Q: What does r²SCAN+D4 give for Sr2CdTeO6 (C2/m) (remark: doubtful)?
A: The hole mass (harmonic mean over directions) is 2.226 m_e.